Simulation summary

Crystal, Space group, System, Method, Remark, Calculated bandgap energy [eV], measured
Al2GaP2As, P3m1, biaxially strained by +1.5% in the (10-10) plane, GW (G0W0 from PBE), -, 1.5, -
SiGe, R3m, "-3% biaxial strain in the (11-20) plane, other dimensions held", HSE06, "doubtful: the k-points may have missed a band edge, or a crossing of bands", 0.6, "Si0.5Ge0.5 (alloy, amorphous): optical gap 1.45 eV (film, hydrogenated a-Si,Ge:H, about 50 at.% Ge, glow discharge, Tauc plot)"
BaSrO2, R-3m, sheared by +2.25% between the [0001] and [11-20] axes, HSE06@PBE, -, 3.9, -
MnSbS3, R-3, -, rVV10, -, 0.3, -